Simulation summary

[DFT-r2SCAN] double perovskite Sr2LuBiO6, no spin: mass per unit volume = 7.50 g/cc, cohesive energy Ec = 5.40 eV per atom
[DFT-PBEsol] Y2Ir2O7 [No. 227]: magnetic moment per atom = 0.0 Bohr magnetons per atom
[r²SCAN+rVV10] La5RuSn2 [Pbam]: E_f = -0.7 eV per atom
[DFT-r2SCAN] Ta2CAs [No. 194]: shear elastic modulus = 137 GPa, elastic modulus (E) = 343 GPa